First-principles data

## SiP4SeCl2 in P21/c, No. 14
r2SCAN with independent particles and HSE06's gap results
spread in the absorption edge across light polarizations: 1.70 eV
independent-particle electronic dielectric constant: 5.85
maximum theoretical power conversion efficiency (PCE) of a solar absorber layer 500 nm thick: 31.6 %
linear absorption coefficient at a wavelength of 589 nm: 4.74 per μm

## Ca2FeOsO6 in P21/m, No. 11
r2SCAN+U with independent particles and r2SCAN+U's gap results
spread in the absorption edge across light polarizations: 0.29 eV
independent-particle electronic dielectric constant: 6.86
linear absorption coefficient at a wavelength of 589 nm: 10.14 per μm
maximum theoretical power conversion efficiency (PCE) of a solar absorber layer 50 nm thick: 11.5 %

## GeAsH in P3m1
r2SCAN+rVV10 with independent particles and HSE06's gap results
spread in the absorption edge across light polarizations: 0.22 eV
independent-particle electronic dielectric constant: 7.43
maximum theoretical power conversion efficiency (PCE) of a solar absorber layer 500 nm thick: 10.6 %
linear absorption coefficient at a wavelength of 589 nm: 0.00 per μm

## VO2Cl in Pnma, No. 62, gap: HSE06, wavelength: 589, thickness: 500
r2SCAN+rVV10 with independent particles and HSE06's gap results
spread in the absorption edge across light polarizations: 0.05 eV
linear absorption coefficient at a wavelength of 589 nm: 0.00 per μm
maximum theoretical power conversion efficiency (PCE) of a solar absorber layer 500 nm thick: 1.3 %
independent-particle electronic dielectric constant: 4.77
Abbe number: 11.0

## Sr2YFeO6 in P21/c
r2SCAN+U with independent particles and r2SCAN+U's gap results
spread in the absorption edge across light polarizations: 0.02 eV
independent-particle electronic dielectric constant: 6.91
linear absorption coefficient at a wavelength of 589 nm: 21.92 per μm
maximum theoretical power conversion efficiency (PCE) of a solar absorber layer 50 nm thick: 17.7 %

## monoclinic BiCrO3, gap: HSE06, wavelength: 193, thickness: 500
r2SCAN+U with independent particles and HSE06's gap results
spread in the absorption edge across light polarizations: 0.17 eV
linear absorption coefficient at a wavelength of 193 nm: 105.75 per μm
maximum theoretical power conversion efficiency (PCE) of a solar absorber layer 500 nm thick: 1.3 %
independent-particle electronic dielectric constant: 6.05
Abbe number: 18.8

## Cu2SnSiS4 in P3121, No. 152, gap: HSE06, wavelength: 589, thickness: 500
r2SCAN with independent particles and HSE06's gap results
spread in the absorption edge across light polarizations: 0.03 eV
linear absorption coefficient at a wavelength of 589 nm: 0.00 per μm
maximum theoretical power conversion efficiency (PCE) of a solar absorber layer 500 nm thick: 7.2 %
independent-particle electronic dielectric constant: 7.38

## CuSbTeSe in P3m1
r2SCAN with independent particles and HSE06's gap results
spread in the absorption edge across light polarizations: 0.03 eV
independent-particle electronic dielectric constant: 23.24
maximum theoretical power conversion efficiency (PCE) of a solar absorber layer 30 nm thick: 22.3 %
linear absorption coefficient at a wavelength of 589 nm: 75.70 per μm

## CaTi2O5 in Pbam, No. 55, gap: own, wavelength: 589, thickness: 500
r2SCAN with independent particles and r2SCANh's gap results
spread in the absorption edge across light polarizations: 0.41 eV
linear absorption coefficient at a wavelength of 589 nm: 0.00 per μm
maximum theoretical power conversion efficiency (PCE) of a solar absorber layer 500 nm thick: 0.0 %
independent-particle electronic dielectric constant: 4.63
Abbe number: 22.2

## LiLuMg12Se13S in P3m1, No. 156, gap: G0W0, wavelength: 589, thickness: 500
r2SCAN with independent particles and G0W0's gap results
spread in the absorption edge across light polarizations: 1.98 eV
linear absorption coefficient at a wavelength of 589 nm: 0.00 per μm
maximum theoretical power conversion efficiency (PCE) of a solar absorber layer 500 nm thick: 4.9 %
independent-particle electronic dielectric constant: 5.26

## LuNbO3 in Ima2
r2SCAN with independent particles and HSE06's gap results
spread in the absorption edge across light polarizations: 1.85 eV
independent-particle electronic dielectric constant: 6.73
maximum theoretical power conversion efficiency (PCE) of a solar absorber layer 500 nm thick: 17.1 %
linear absorption coefficient at a wavelength of 589 nm: 0.00 per μm

## TiV2O4 in Pnma, No. 62
r2SCAN+U with independent particles and r2SCAN+U's gap results
spread in the absorption edge across light polarizations: 0.10 eV
independent-particle electronic dielectric constant: 6.17
linear absorption coefficient at a wavelength of 589 nm: 16.66 per μm
maximum theoretical power conversion efficiency (PCE) of a solar absorber layer 30 nm thick: 13.2 %